Calculated properties

[HSE06 on r2SCAN geometries] amorphous InGaZnO4, O atom (of a hydroxyl; neighbours Zn at 1.94 Å (which has 4 O), Zn at 1.95 Å (4 O), In at 2.56 Å (4 O); H at 0.995 Å; 1.0 Å from the defect) at interstitial H (charge -1; as a hydroxyl; nearest metals Zn at 2.4 Å, Zn at 2.4 Å, Zn at 2.4 Å, Zn at 2.9 Å and Zn at 3.0 Å) (remark: such values missed their lab check; a learned potential made the glass; metals trap two of the electrons, and in HSE06 such forms are almost never as stable as charge +1; includes a lasting rearrangement of the glass; the sign means little, as η is near 1): ¹⁷O quadrupole coupling constant (C_Q) = 4.96 MHz, ηQ = 0.92